Simulation summary

ZrAl4GeO10 [Amm2]
functional: DFT (PBEsol)
calculated E_g (direct): 3.870 eV

CrCaCl6 [R-3]
functional: r2SCAN meta-GGA
bulk modulus K: 27 GPa

CeNi3B2 [P6/mmm]
functional: PET-OMat-S (machine-learned potential)
min. optical phonon freq. at Γ (imag. as negative): 73.56 cm⁻¹

RuCuAg2Co2 [C2/m]
functional: r2SCAN meta-GGA
calculated VBM–CBM gap: 0.00 eV

Ag5Al4 [P-1], +0.75% uniaxial strain along [001]
functional: r2SCAN meta-GGA
maximum first-shell bond length around silver: 2.971 angstrom
average lateral strain: -0.229 %

SnIn6Sr2 [P-3m1]
functional: DFT (PBEsol)
elastic modulus C44: 17.44 GPa
polycrystalline Poisson's ratio ν (Hill average): 0.310
polycrystalline longitudinal elastic wave velocity v_l: 3.188 km/s
transverse sound velocity v_t of the polycrystalline aggregate: 1.672 km/s
elastic Debye temperature θ_D: 183.7 K

InPSTe2 [Imm2], pressurized to 2 GPa
functional: DFT (PBEsol)
density of states N(E) averaged over approximately E_F ± 0.2 eV: 0.427 states/eV per atom

SnTi2Pb3O9 [Cm]
functional: AM05
remark: doubtful: it includes the strain energy of another functional's geometry
formation enthalpy: -2.12 eV/atom